Simulation summary

Calculations on In3GaO6 (Ia-3) (temperature: 300, grain: 20, mass of: Ga, mass: 50.9) with Boltzmann equation in PET-MAD, on a structure that the potential relaxed and DFT didn't, with Ga's mass set to 50.9 yield a κph,avg (grain size 20 nm, T = 300 K, MLIP-BTE, mass of one species changed) of 2.83 W m⁻¹ K⁻¹. Calculations on Cu2MgSiSeS3 (Cm) with Boltzmann equation in r2SCAN yield a wave-like tunneling fraction of the lattice thermal conductivity at 300 K from the Boltzmann transport equation with r2SCAN of 2.54 %, a κL,max/κL,min at 300 K (r2SCAN, BTE) of 1.18, a r2SCAN BTE phonon thermal conductivity κph in the direction of poorest heat conduction at 300 K of 4.77 W m⁻¹ K⁻¹, an average phonon linewidth-to-frequency ratio at 300 K from the Boltzmann transport equation with r2SCAN of 2.73 % and a r2SCAN direction-averaged lattice thermal conductivity κL at 300 K of 5.34 W m⁻¹ K⁻¹.